| Formula | Case | Method | Remark | Quadrupole coupling C_Q of ¹⁷O [MHz] |
|---|---|---|---|---|
| amorphous InGaZnO4 of low density (5.53 g/cm³) | O atom (bonded to 2 In and 1 Zn; 3.50 Å from the defect) at an O vacancy (charge 0; the missing O was bonded to 2 In and 1 Ga; nearest metals Ga at 1.2 Å, In at 1.8 Å, In at 2.6 Å, Ga at 3.3 Å and Zn at 3.6 Å) | LAK on r²SCAN geometries | such values missed their lab check; a learned potential made the glass | 3.67 |